DFT results

Zr2CoSi3 in P63/mmc
functional: SevenNet-0 (machine-learned potential)
remark: without LO-TO splitting
highest phonon wavenumber at q = 0 (without LO–TO splitting): 381 cm^-1